Simulation summary

Formula, Space group, Case, Method, Remark, Fermi contact hyperfine coupling a_iso of ¹⁷O [MHz], "Axial component of the ¹⁷O hyperfine tensor, (A∥ − A_iso)/2 [MHz]", ¹⁷O quadrupole coupling constant [MHz], Atomic spin population (Voronoi partitioning) [electrons]
baddeleyite-type HfO2, -, "C–Sn complex (CO–SnHf), charge +1, spin 1/2, on the O site with 3 Hf at a mean 2.08 Å, about C1 symmetry, nucleus: O with 3 Hf at 2.10 to 2.16 Å, 2.72 Å from the atom with the most spin", PBEsol on HSE06 geometries, this charge is never the stable one, -10.2, -6.00, 0.99, 0.041
InGaZnO4, "P2/m, monoclinic", "Li–Mg complex (LiZn–MgZn), Ga and Zn ordered in rows, charge 0, spin 1/2, about C1 symmetry, nucleus: O with 2 Ga at 1.86 to 2.11 Å and 2 Zn at 2.03 to 2.04 Å, 2.65 Å from the atom with the most spin", DD-PBE0 on HSE06 geometries, -, -5.40, -9.51, -2.71, 0.050